First-principles data

- N on O's site in amorphous InGaZnO4 of low density (5.53 g/cm³), at an O site originally bonded to Ga at 1.90 Å, In at 2.25 Å, In at 2.25 Å, In at 2.32 Å: HSE06 (remark: a learned potential made the glass; not checked against measurements, and a related check on crystals missed; a single hole may be bound too weakly; one site in one model) effective U of the defect -0.23 eV
- interstitially incorporated C close to where the SiO2 film meets the 4H-SiC(1-100) substrate, 0.1 Å into the amorphous SiO2 from interface 1, bonded to 1 C + 1 O + 1 Si at charge +2, bonded to 1 C + 3 Si at charge -2: r2SCAN (remark: one site in one model; includes a wider rearrangement of the stack; the same calculation in HSE06 missed its lab check) effective U for charge state +1 0.15 eV, effective U for charge state 0 1.88 eV, effective U for charge state -1 0.59 eV
- interstitial O in amorphous In-Ga oxide (In:Ga = 1:1), at a site where it rests at charge 0 as a peroxide ion, with O bonded to Ga at 1.95 Å, and O bonded to Ga at 1.92 Å, Ga at 1.96 Å: r2SCAN (remark: a learned potential made the glass; not checked against measurements, and a related check on crystals missed; a single hole may be bound too weakly; one site in one model) effective U of the defect 0.14 eV
- a Si vacancy near the interface of HfO2 on Si(001), 8.5 Å into the Si from interface 1, the upper (001) face of Si against HfO2, at a site bonded to 4 Si: r2SCAN (remark: one site in one model; the defect moves or rebonds away from this site; not converged with the cell's size; the same calculation in HSE06 missed its lab check) effective U for charge state 0 0.37 eV, effective U for charge state -1 0.36 eV, effective U for charge state -2 0.71 eV
- N on O's site in amorphous In-Ga-Zn oxide (In:Ga:Zn = 2:1:1), at an O site originally bonded to Zn at 1.98 Å, In at 2.07 Å, In at 2.15 Å, In at 2.28 Å: HISS (remark: a learned potential made the glass; not checked against measurements, and a related check on crystals missed; a single hole may be bound too weakly; one site in one model) effective U of the defect -0.94 eV
- interstitial H near the interface of orthorhombic Hf0.5Zr0.5O2(100) on amorphous SiO2, 2.8 Å into the amorphous SiO2 from interface 2, bonded to 1 O at charge +1, bonded to 1 Si + 1 Zr at charge -1: HISS (remark: one site in one model; its depth differs with its charge; the same calculation in HSE06 missed its lab check) effective U for charge state 0 -2.67 eV
- interstitial oxygen in amorphous indium zinc oxide (In:Zn = 1:5), peroxo species when q = 0, r(O–Zn) = 1.99, 2.01, 2.30 Å and, for the partner atom, r(O′–Zn) = 1.96, 2.05 Å: r2SCAN (remark: a learned potential made the glass; not checked against measurements, and a related check on crystals missed; a single hole may be bound too weakly; one site in one model; in a larger cell the conduction band may take its electrons) effective U of the defect -0.25 eV
- substitutional titanium (Ti_Hf) near the interface in an amorphous HfO2-on-SiO2 stack, both layers amorphous, 0.4 Å from interface 2 in a-HfO2, coordinated by 7 O: HISS (remark: one site in one model; includes a wider rearrangement of the stack; not converged with the cell's size; the same calculation in HSE06 missed its lab check) effective U for charge state -2 0.35 eV, effective U for charge state -3 0.23 eV
- an O vacancy near the interface of amorphous Al2O3 on amorphous InGaZn4O7, 0.2 Å into the amorphous Al2O3 from interface 1, at a site bonded to 1 Al + 1 Ga + 2 Zn: HISS (remark: one site in one model; a nearby site is lower; a lower state of another sort isn't counted; not converged with the cell's size; a lower structure may be missing; the same calculation in HSE06 missed its lab check) effective U for charge state +1 -0.41 eV
- peroxide state of self-trapped holes (charge +2) in amorphous In-Ga oxide with cation ratio In:Ga = 1:5, on atoms within a few Å of an O site at the top of the valence band, originally bonded to Ga at 1.77 Å, Ga at 1.81 Å: HSE06 (relaxed in HSE06) (remark: a learned potential made the glass; not checked against measurements, and a related check on crystals missed; one site in one model) effective U of the defect -0.42 eV
- peroxide state of self-trapped holes (charge +2) in amorphous In-Ga oxide with cation ratio In:Ga = 2:1, localized within a few Å of an O site at the valence band maximum, originally coordinated by three In at 2.06, 2.10 and 2.28 Å: HISS (remark: a learned potential made the glass; not checked against measurements, and a related check on crystals missed; a single hole may be bound too weakly; one site in one model) effective U of the defect -0.43 eV
- interstitial H near the interface of fully strained Si0.5Ge0.5 on Si(001), 1.4 Å from interface 1 into the Si, q = +1: bonded to 2 Si, q = -1: bonded to 1 Si: r2SCAN (remark: one site in one model; the same calculation in HSE06 missed its lab check) effective U for charge state 0 -0.33 eV
- interstitial oxygen in amorphous gallium zinc oxide (Ga:Zn = 5:1), at a site where it rests at charge 0 as a peroxide ion, with O bonded to Ga at 1.87 Å, and O bonded to Ga at 1.87 Å, Ga at 2.11 Å: HSE06 (remark: a learned potential made the glass; not checked against measurements, and a related check on crystals missed; a single hole may be bound too weakly; one site in one model; includes a lasting rearrangement of the glass) effective U of the defect -0.75 eV
- oxygen vacancy near the a-Al2O3/a-InGa3Zn2O8 interface, site in the amorphous InGa3Zn2O8 film, 5.0 Å off interface 2, bonds to 2 gallium and 2 zinc: TASK (remark: one site in one model; not converged with the cell's size; a lower structure may be missing; the same calculation in HSE06 missed its lab check) effective U for charge state +1 -0.65 eV
- an interstitial O2 molecule in amorphous In-Ga-Zn oxide (In:Ga:Zn = 1:1:2), at a site beside a void where it rests at charge 0 as a triplet O2 molecule, with O bonded to no metal, and O bonded to no metal: DD-PBE0 (remark: a learned potential made the glass; not checked against measurements, and a related check on crystals missed; one site in one model) effective U of the defect 0.52 eV
- Si vacancy near the SiO2/Si(001) interface (model 3), 0.6 Å inside Si, measured from interface 2, 2 O + 2 Si bonded: HSE06 (remark: one site in one model; includes a wider rearrangement of the stack; not converged with the cell's size; this method missed its lab check) effective U for charge state +1 1.26 eV, effective U for charge state 0 1.66 eV, effective U for charge state -1 -0.78 eV
- oxygen vacancy near the a-Al2O3/a-In3GaZn2O8 interface, 5.2 Å from interface 1 in a-Al2O3, coordinated by 4 Al: HISS (remark: one site in one model; a nearby site is lower; a lower state of another sort isn't counted; a lower structure may be missing; the same calculation in HSE06 missed its lab check) effective U for charge state +1 -0.77 eV
- O2 molecule at an interstitial site in amorphous InGaZnO with an In:Ga:Zn ratio of 2:1:3, at a site beside a void where it rests at charge 0 as a triplet O2 molecule, with O bonded to Zn at 2.32 Å, and O bonded to Zn at 2.35 Å: r2SCAN (remark: a learned potential made the glass; not checked against measurements, and a related check on crystals missed; one site in one model; includes a lasting rearrangement of the glass) effective U of the defect -0.19 eV
- interstitial H near the interface of Si3N4 on Si(001), 1.0 Å into the Si from interface 1, bonded to 1 N at charge +1, bonded to 1 Si at charge -1: r2SCAN (remark: one site in one model; the same calculation in HSE06 missed its lab check) effective U for charge state 0 -0.52 eV
- an O vacancy near the interface of Al2O3 on Al0.25Ga0.75N(0001), 1.7 Å into the amorphous Al2O3 from interface 2, the N face, (000-1), of Al0.25Ga0.75N against Al2O3, at a site bonded to 3 Al: HSE06 (remark: one site in one model; the defect moves or rebonds away from this site; a lower structure may be missing; this method missed its lab check) effective U for charge state +1 -0.77 eV
- interstitial oxygen in amorphous Ga2O3, site where the 0 charge state forms a peroxide anion, each O coordinated to two Ga, at 1.89 and 2.02 Å for one O and 1.88 and 2.05 Å for the other: HSE06 (relaxed in HSE06) (remark: a learned potential made the glass; not checked against measurements, and a related check on crystals missed; one site in one model) effective U of the defect -1.13 eV
- O_i in a-In-Ga-Zn-O (In:Ga:Zn = 3:2:1), at a site where it rests at charge 0 as a peroxide ion, with O bonded to Zn at 2.10 Å, In at 2.13 Å, In at 2.37 Å, and O bonded to Ga at 2.08 Å, In at 2.27 Å, In at 2.58 Å: HSE06 (remark: a learned potential made the glass; not checked against measurements, and a related check on crystals missed; a single hole may be bound too weakly; one site in one model) effective U of the defect -1.11 eV
- interstitial oxygen near the interface between amorphous SiO2 and the underlying amorphous InGaZnO4, distance to interface 2 = 1.6 Å, in a-SiO2, CN(O) = 2 at q = +2, CN(Si) = 2 at q = -2: HISS (remark: one site in one model; the defect moves or rebonds away from this site; not converged with the cell's size; the same calculation in HSE06 missed its lab check) effective U for charge state -1 -0.84 eV
- N on O's site in amorphous In-Ga-Zn oxide (In:Ga:Zn = 5:1:6), at an O site originally bonded to Zn at 1.99 Å, In at 2.05 Å, Zn at 2.12 Å, In at 2.31 Å: HSE06 (remark: a learned potential made the glass; not checked against measurements, and a related check on crystals missed; a single hole may be bound too weakly; one site in one model) effective U of the defect 1.24 eV
- self-trapped hole center in a-In2O3 (peroxide configuration, q = +2), localized within a few Å of an O site at the valence band maximum, originally coordinated by three In at 2.05, 2.07 and 2.08 Å: HSE06 (remark: a learned potential made the glass; not checked against measurements, and a related check on crystals missed; a single hole may be bound too weakly; one site in one model; includes a lasting rearrangement of the glass) effective U of the defect -0.54 eV